DFT results

## clean Co(0001), surface Co atom (bonded to H and 9 Co, and to O of the adsorbate; 0.1 Å above the adsorbate-free surface's top heavy atom) beside the adsorbed product of the step OMe* → H2C=O* + H* (earlier: OMe is adsorbed alone), coverage = 1.19/nm2
r2SCAN+rVV10 results
remark: the product may have lower forms
bond length Co-H: 1.79 Å
shortest bond length Co-Co: 2.44 Å
longest bond length Co-Co: 2.57 Å
bond length Co-O (to the adsorbate): 2.05 Å